Computed values

tetragonal MgYZn2Pb [I-4m2, #119] / AM05 / D(E) averaged from about 0.2 eV below to about 0.2 eV above EF: 0.254 states/eV per atom
rhombohedral In4BAs5 [R3m, #160] / PET-OMat-S (machine-learned potential) / Hill-averaged shear modulus GH: 21.88 GPa / Young's modulus E in the Hill approximation: 57.78 GPa / elastic stiffness coefficient c11: 75.56 GPa / elastic stiffness coefficient c12: 44.51 GPa / elastic stiffness coefficient c13: 32.66 GPa / elastic stiffness coefficient c33: 115.5 GPa
AlGa3P2Bi2 [C2] / MS2 (remark: doubtful: it includes the strain energy of another functional's geometry) / enthalpy of formation: -0.17 eV per atom
tetragonal Ca2CuAl7 [P4mm, #99] / SG4 / enthalpy of formation: -0.23 eV per atom
triclinic SnSiO4 [P1, #1] / HSE06 hybrid DFT (remark: doubtful: it includes the strain energy of another functional's geometry) / mixing enthalpy with respect to I-4 SnO2 and I-4 SiO2: 2.788 meV per atom
tetragonal Hf2Ru [P4/mmm, #123] / HSE06 hybrid DFT / V/N: 18.7 Å³/atom
Sc3InN4 [P4/mmm], +1.5% uniaxial strain along [001], other dimensions held / r2SCAN meta-GGA / ⟨dNN⟩: 2.262 Å / shortest Sc–X distance (X in the first shell): 2.244 Å / d_max from Sc to its first coordination shell: 2.357 Å
inverse perovskite Sr3SnO, +1.6% axial strain in the [001] direction / PBEsol+D3 / strain energy: 1.973 meV per atom / tension-positive uniaxial stress: 1.509 GPa
hexagonal WMo2Se2Te4 [P-6m2, #187], ε_biax = -1.5% in the (0001) plane / r2SCAN+rVV10 / a-axis lattice constant: 3.399 Å / lattice parameter c: 21.67 Å / density ρ: 7.996 g/cm3 / ⟨dNN⟩: 2.649 Å / shortest W–X distance (X in the first shell): 2.552 Å / d_max from W to its first coordination shell: 2.552 Å
SrMgCu2Ge2 [P-3m1] / r2SCAN meta-GGA / ρ × λ parallel to the c axis: 17.95 10⁻¹⁶ Ω m²
tetragonal MgZnSe2 [I-42d, #122] / PET-OMAD-S (machine-learned potential) / enthalpy of formation: -0.93 eV per atom
hexagonal Y2LaSi6 [P6/mmm, #191] / PET-OMat-S (machine-learned potential) / lowest q = 0 optical phonon frequency ν_opt (minus sign if imaginary): 81.79 cm^-1